{"formula": "4H-SiC", "sg": "P63mc", "case": "C on Si's site next to Sc on Si's site, in its lowest form at each charge", "xc": "hybrid DFT (HSE06)", "remark": "its two charges lie on unlike sites or axes; a charge isn't stable at this strain; not checked against measurements", "transition level above the valence band top at +2% biaxial strain in the (001) plane (+1/0) [eV]": -0.180}